YPt2GeSi (No. 129) | DFT (r2SCAN) | resistivity times mean free path along worst axis 28.2 ×10⁻¹⁶ Ω m²
(NH4)2Fe3(P2O7)2·2H2O (P21/c) | r2SCAN+U+rVV10 | mean Bader charge (N) -1.19 e | mean Bader charge (H) 0.55 e | mean Bader charge (Fe) 1.56 e | mean Bader charge (P) 3.86 e | mean Bader charge (O) -1.52 e
C6H5F (P43212) | r2SCAN+rVV10 | hole mass (in the ab plane) 5.2 m_e | hole mass (along c) 4.4 m_e
CsF3 (No. 166) | DFT (r2SCAN) | field gradient Vzz (Cs) 8.61 ×10²¹ V/m² | field gradient's asymmetry (Cs) 0.00 | quadrupole coupling size (Cs) 0.714 MHz | highest NQR line (Cs) 0.153 MHz
CaHfBi (No. 129) | r2SCAN+rVV10 | colour CIELAB (L*) 67 | colour CIELAB (a*) 15 | colour CIELAB (b*) -6 | colour CIELAB (C*) 16
Y3Cu4Ag2 (No. 12) | DFT (r2SCAN) | states at the Fermi level 0.59 per eV per atom
CO2 (No. 205) | r2SCAN+rVV10 | mean Bader charge (C) 2.39 e | mean Bader charge (O) -1.20 e
Mg3ZnS4 (P-43m) | DFT (r2SCAN) | electron density of states mass 0.27 m_e | effective density of conduction states at 300 K 3.5e+18 per cm³ | distance to the next conduction band 0.52 eV | hole mass 1.4 m_e | hole density of states mass 4.5 m_e | effective density of valence states at 300 K 2.4e+20 per cm³
Ni(NH3)4(SCN)2 (No. 12) | r2SCAN+rVV10 | field gradient Vzz (Ni) 2.28 ×10²¹ V/m² | field gradient's asymmetry (Ni) 0.04 | quadrupole coupling size (Ni) 8.95 MHz | highest NQR line (Ni) 4.48 MHz | field gradient Vzz (C) -2.94 ×10²¹ V/m² | field gradient's asymmetry (C) 0.01
TaBr4F6 (No. 14) | r2SCAN+rVV10 | volume 19.8 Å³/atom
LaPdAs (No. 187) | DFT (r2SCAN) | absorption of a small sphere in water (400 to 700 nm) 13 μm²/μm³ | absorption of a small sphere in water (700 to 1350 nm) 1.9 μm²/μm³
ZnAl2O4 spinel (Fd-3m) | DFT (r2SCAN) | mean electron mass 0.38 m_e
PaPuN2Se (No. 107) | DFT (r2SCAN) | electron density of states mass 1.3 m_e | effective density of conduction states at 300 K 3.6e+19 per cm³ | distance to the next conduction band of its spin 0.18 eV | distance to the conduction bottom of the other spin 0.26 eV | hole mass 20 m_e | hole density of states mass 21 m_e
CaAlCmO4 (No. 107) | DFT (r2SCAN) | energy above hull 0.0 meV/atom | cohesive energy 6.38 eV/atom | density 7.71 g/cm³ | net moment 0.00 μB per formula unit | formation energy with spin-orbit coupling -3.391 eV/atom
LaPt2SnSb (P4/nmm) | DFT (r2SCAN) | field gradient Vzz (La) 2.59 ×10²¹ V/m² | field gradient's asymmetry (La) 0.00 | quadrupole coupling size (La) 12.9 MHz | highest NQR line (La) 2.77 MHz | field gradient Vzz (Sn) -10.4 ×10²¹ V/m² | field gradient's asymmetry (Sn) 0.00
BaSr5Ag6 (Cmmm) | DFT (r2SCAN) | energy of formation -0.23 eV/atom
Na4CuIn3O8 (No. 12) | DFT (r2SCAN) | energy of formation -1.65 eV/atom
RbTl2InBr4 (No. 10) | r2SCAN+rVV10 | electron mass (along [101]) 0.28 m_e | electron mass (along b) 0.28 m_e | electron mass (along [10−1]) 1.0 m_e
Tl2CdBr8 (No. 12) | r2SCAN+rVV10 | volume 33.3 Å³/atom
La2Mg4NiPd (No. 38) | DFT (r2SCAN) | elastic constant (C44) 15.9 GPa | elastic constant (C55) 32.9 GPa | elastic constant (C66) 47.0 GPa
Ba3RuO6 (No. 14) | DFT (r2SCAN) | energy above hull 57 meV/atom | cohesive energy 5.21 eV/atom | density 6.06 g/cm³
Hf5Fe6Al (No. 71) | DFT (r2SCAN) | interband ε2 (3 eV) 21 | interband ε2 (5 eV) 14
SrCaCuZn (No. 160) | r2SCAN+rVV10 | field gradient Vzz (Zn) 5.76 ×10²¹ V/m² | field gradient's asymmetry (Zn) 0.00 | quadrupole coupling size (Zn) 17.0 MHz | highest NQR line (Zn) 5.10 MHz
Pd8Sn2Sb (No. 12) | DFT (r2SCAN) | nearest neighbours (Pd–Sn) 2.63 Å | nearest neighbours (Pd–Sb) 2.65 Å
ScCu4Ga2 (R-3m) | DFT (r2SCAN) | energy of formation -0.23 eV/atom
Mg3CdO4 (Cmmm) | hybrid DFT (HSE06) | calculated least direct gap 4.24 eV | calculated band gap with spin-orbit coupling 4.00 eV
Pt2GaCrO8 (Cmmm) | DFT (r2SCAN) | log moment slope with log volume 2.12 | hydrostatic bulk modulus 241 GPa
Na3Rh(NO2)6 (No. 166) | DFT (r2SCAN) | mean electron mass 8.70 m_e
MnSc2Se4 (Fd-3m) | r2SCAN with spin–orbit coupling | magnetic anisotropy constant 0.031 MJ/m³ | magnetic anisotropy energy 0.033 meV per magnetic atom
Ac4Ti4O11 (Pm) | r2SCAN+U | sizes of spin moments (with spin-orbit coupling, Ti) 0.66 μB
La2InN (No. 63) | DFT (r2SCAN) | mean Bader basin volume (La) 23.9 Å³ | mean Bader basin volume (In) 34.4 Å³ | mean Bader basin volume (N) 15.6 Å³
Na2Sc2TiS6 (No. 12) | DFT (r2SCAN) | electron mass (along a) 1.1 m_e | electron mass (along b) 1.2 m_e | electron mass (normal to the ab plane) 3.1 m_e